According to LAK on r2SCAN geometries, an O atom (bonded to 1 Ga and 3 Zn; to 1 Ga and 2 Zn without the defect; 3.69 Å from the defect) at an O vacancy (charge +2; the missing O was bonded to 1 Ga and 2 Zn; nearest metals Zn at 2.6 Å, Zn at 2.8 Å, Zn at 2.9 Å, Ga at 2.9 Å and Ga at 3.5 Å) in amorphous form of InGaZnO4 (remark: such values missed their lab check; a learned potential made the glass) has a ¹⁷O quadrupole coupling C_Q (eQV_zz/h) of 3.17 MHz.